Computed values

r²SCAN+rVV10 gives a surface Ti atom (bonded to 8 Si, and to 2 C of the adsorbate; level with the adsorbate-free surface's top heavy atom) beside intact adsorbed C2H2 on bare C54-TiSi2(001) (coverage 0.64 per nm²) (remark: the thin slab distorts; the surface is metastable, as it has a lower form) a distance from Ti to its nearest bonded Si neighbour of 2.54 Å, a max. Ti-Si bond distance of 2.86 Å, a shortest Ti(surface)–C(adsorbate) bond length of 2.34 Å and a d<sub>max</sub>(Ti–C_ads) of 2.35 Å.